According to r2SCAN+rVV10, the 180° domain wall on (31-40) in wurtzite BeO (an IDB* with a kink every 3½ cells, whose step moves those kinks) has a Be mean bond length (domain interior) of 1.642 angstrom, an average length of the bonds formed by Be at the domain boundary of 1.637 angstrom and an average bond distance around Be in the transition state of domain-wall migration of 1.634 angstrom.